Task: estimate the r²SCAN result for substitutional Mo at the Σ5(310)[001] symmetric tilt grain boundary in fcc Cu (one Mo atom per 0.20 nm² of GB area, tension normal to the GB at 0 K, lateral lattice parameters fixed, 40-site bicrystal, minimum width 3.6 Å, GB spacing 12 Å).
Answer: average transverse stress at the stress maximum along the load axis, positive in tension 13.6 GPa and τ on the boundary plane at the highest normal stress 0.0 GPa